compound & system & theory & electron affinity [eV] \\
\hline
GaS & freestanding sheet, +1.6% uniaxial strain along a shortest lattice vector & PBEsol & 3.81 \\